HSE06 on r2SCAN geometries predicts that a Zn atom (bonded to 4 O at 1.91 to 2.13 Å) in amorphous InGaZnO4 (cooled at 3 K/ps) (defect-free, quenched sample 8) (remark: such values missed their lab check; a learned potential made the glass) has a C_Q (e²qQ/h) of ⁶⁷Zn of -28.1 MHz.